DFT results

Crystal, Space group, Case, Functional, Result
antiperovskite Sr₃SbN, Pm-3m, -, Boltzmann equation in r2SCAN+rVV10, "mean lattice thermal conductivity in r2SCAN with dispersion forces at 300 K 2.75 W/(m K); lattice thermal conductivity in its worst direction at 300 K by the Boltzmann equation in r2SCAN 2.75 W/(m K); share of the lattice thermal conductivity that is tunnelling between modes at 300 K by the Boltzmann equation in r2SCAN 7 %; mean width of the phonons, as a share of their frequency, at 300 K by the Boltzmann equation in r2SCAN 3.5 %; ratio of the best direction's lattice thermal conductivity to the worst's at 300 K by the Boltzmann equation in r2SCAN 1.00"
cubic ordered Rb₀.₅K₀.₅Br, Fm-3m, temperature: 300, Boltzmann equation in r2SCAN+rVV10, mean lattice thermal conductivity in r2SCAN with dispersion forces at 300 K 1.02 W/(m K)